Simulation summary

We ran optB88-vdW//r²SCAN+rVV10 on the reaction O-H* + MoCl5 → O-MoCl4* + HCl on GaN(0001) surface terminated by OH on three quarters of the top Ga and by H2O on the remaining quarter (1.05 nm² cell) (remark: r2SCAN+rVV10 missed its lab check on barriers; a higher saddle may lie on the way; other bonds change too; the polar slab has an unscreened field; the slab has a lower form) and found that its saddle-point energy relative to the isolated reactants is -0.70 eV.
We ran r²SCAN+rVV10 on the reaction O-[C3H9Si]* + Si(NCO)4 → O-Si(NCO)3* + [C3H9Si]NCO at a full inhibitor layer of (dimethylamino)trimethylsilane (bound by SiMe3(NMe2) + H* → SiC3H9* + C2H7N; 2.8 per nm²), less one molecule per cell, on a-SiO2 (4.1 OH/nm²) (1.45 nm² cell) (remark: not checked against measurements; one patch of a glass that a learned potential made; the slab has a lower form) and found that its saddle-point energy relative to the isolated reactants is 1.55 eV, its activation barrier from the adsorbed state is 2.47 eV, its reaction energy from the separated reactants to the adsorbed products is -0.61 eV and its reaction energy between isolated reactants and isolated products is -0.17 eV.